Computed values

fluorite-type nickel disilicide was studied in PBEsol, where its Poisson's ratio (Hill average) equals 0.351, its longitudinal speed of sound in a polycrystal equals 6.860 km/s, its transverse speed of sound in a polycrystal equals 3.287 km/s and its elastic Debye temperature equals 467.4 K.